Pnma Sb₂S₃(100) with an I4₁/a CaMoO₄(001) overlayer was studied in r2SCAN+rVV10 with HSE06 band edges, where its band offset VBM(film) − VBM(substrate) equals -2.55 eV and its band offset CBM(film) − CBM(substrate) equals 0.483 eV.